According to r2SCAN+rVV10, Ba2CaBi2 (No. 72) has a bulk over shear modulus of 2.38, a longitudinal sound speed of 2.76 km/s, a transverse sound speed of 1.43 km/s, a mean sound speed of 1.60 km/s, a Debye temperature of 136 K and a minimum lattice thermal conductivity of 0.25 W/(m K).

At the r²SCAN level, La2CoCu (No. 11) (remark: metallic, and in good metals electrons carry most of the heat) shows a bulk over shear modulus of 3.35, a longitudinal sound speed of 2.92 km/s, a transverse sound speed of 1.35 km/s, a mean sound speed of 1.52 km/s, a Debye temperature of 157 K and a minimum lattice thermal conductivity of 0.38 W/(m K).